DFT results

formula, symmetry, case, functional, frequency at 50% cumulative lattice thermal conductivity [cm^-1], frequency at 90% cumulative lattice thermal conductivity [cm^-1]
cubic ordered In0.875Al0.125P, F-43m, at T = 300 K, r2SCAN+rVV10, 46, 78
trigonal BiITe, P3m1, at T = 600 K, r2SCAN+rVV10, 30, 58
NaFeF3, Cmcm, at 300 K, r2SCAN+U, 80, 290
tetragonal CaLi2O4Si, I-42m, at T = 600 K, DFT (r2SCAN), 118, 410
TaNbO5, Cc, at 300 K, DFT (r2SCAN), 60, 218
Li4Be3(PO4)3Br, P-43n, at 300 K, DFT (r2SCAN), 55, 197
tetragonal BiIrNiO6, P42nm, at T = 600 K, r2SCAN+U, 62, 134
Mg2Sn2AsP3, C2, at 300 K, r2SCAN+rVV10, 41, 92
SrNb2O6, P21/c, at 600 K, DFT (r2SCAN), 68, 245
SrYAgTe2S, Cmcm, at 300 K, r2SCAN+rVV10, 35, 102
SnF4, I4/mmm, at 300 K, r2SCAN+rVV10, 81, 194
tetragonal AsCuMg, P4/nmm, at T = 300 K, DFT (r2SCAN), 43, 185
double perovskite La2MgO6Ti, -, at T = 600 K, DFT (r2SCAN), 56, 307
monoclinic Al6B4Cu2O17, Cm, at T = 600 K, DFT (r2SCAN), 93, 538
alpha-SnS, Pnma, at 300 K, r2SCAN+rVV10, 46, 107
tetragonal Mn11Pd21, P4/mmm, at T = 300 K, DFT (r2SCAN), 56, 135